First-principles data

* free pair of neutral lanthanum and hafnium atoms, lowest electronic state found, positive if the Hf end is positive: scalar-relativistic r2SCAN dipole moment with the atoms 0.9 Å apart -6.10 D, dipole moment with the atoms 1 Å apart -5.07 D, dipole moment with the atoms 1.1 Å apart -3.78 D, dipole moment with the atoms 1.2 Å apart -1.48 D, dipole moment with the atoms 1.3 Å apart -1.18 D, dipole moment with the atoms 1.4 Å apart -1.56 D
* gaseous Te(NMe2): PBE0-D3(BJ) μ 2.30 D, ε_HOMO -5.75 eV, calculated H-L gap 2.91 eV, zero-point energy (ZPE) 213.6 kJ/mol, standard molar entropy at 298 K 331 J/(mol K), strongest infrared absorption peak, harmonic wavenumber 3000 cm^-1
* free pair of neutral scandium and arsenic atoms, lowest electronic state found, positive if the As end is positive: scalar-relativistic r2SCAN dipole moment with the atoms 0.6 Å apart -3.41 D, dipole moment with the atoms 0.7 Å apart -3.52 D, dipole moment with the atoms 0.8 Å apart -4.64 D, dipole moment with the atoms 0.9 Å apart -4.27 D, dipole moment with the atoms 1 Å apart -3.94 D, dipole moment with the atoms 1.1 Å apart -0.75 D
* free pair of neutral carbon and niobium atoms, lowest electronic state found, positive if the Nb end is positive: scalar-relativistic r2SCAN dipole moment with the atoms 0.125 Å apart 1.12 D, dipole moment with the atoms 0.15 Å apart 0.98 D, dipole moment with the atoms 0.2 Å apart 0.96 D, dipole moment with the atoms 0.25 Å apart 0.41 D, dipole moment with the atoms 0.3 Å apart 0.46 D, dipole moment with the atoms 0.35 Å apart 0.50 D